First-principles data

Formula; Symmetry; Case; Theory; Remark; Result
CrWMo2O12; No. 75; -; PBEsol; doubtful: the gap is so narrow that the bands may be crossed or inverted; theoretical VBM–CBM gap 0.04 eV
(010) CSi2N4 surface; No. 11; 4.1 Å film; HSE06@PBE; -; conduction band minimum below the vacuum level 4.41 eV